{"formula": "ordered Cd0.75Hg0.25Se0.25Te0.75", "sg": "R3m, #160", "case": "(11-20) facet, 11.3 Å slab", "xc": "PBEsol", "ionization energy [eV]": 5.21}